DFT results

BEEF-vdW run on tetragonal MnPd6Ti (P4/mmm, #123) finished: formation energy from the elements = -0.4 eV per atom
GGA-PBEsol run on cubic MoTiV4 (F-43m, #216) finished: polycrystalline P-wave velocity = 5.954 km/s, polycrystalline shear wave velocity = 2.250 km/s, Debye temperature from elastic constants = 315.1 K
rVV10 run on rhombohedral BrCN (R3m, #160) finished: hole effective mass (harmonic mean over directions) = 1.572 m_0, isotropic shear modulus μ (Hill approximation) = 6.86 GPa, VRH Young's modulus = 17.67 GPa, C11 = 15.77 GPa, C12 = 6.19 GPa
OFR2 run on NiAg2CuIn2 (P3m1), -1.5% biaxial strain in the (0001) plane finished: density of states within about 0.2 eV of the Fermi energy = 0.309 states/eV per atom
BEEF-vdW run on rhombohedral CNb2S2 (R-3m, #166) (remark: doubtful: it includes the strain energy of another functional's geometry) finished: formation energy from the elements = -0.9 eV per atom
DFT-LDA run on tetragonal BeLi2Se4Sn (I-4, #82) finished: hole effective mass (harmonic mean over directions) = 0.465 m_0
evGW@r2SCAN run on monoclinic ordered Ta1.5Nb0.5O5 (Cm, #8), -0.8% biaxial strain in the (001) plane finished: theoretical Eg = 4.1 eV
SG4 run on NbCo3Te4 (P-43m) finished: density of states within about 0.2 eV of the Fermi energy = 0.718 states/eV per atom, isotropic shear modulus μ (Hill approximation) = 21.19 GPa, VRH Young's modulus = 56.91 GPa, C11 = 85.24 GPa, C12 = 47.77 GPa, C44 = 23.01 GPa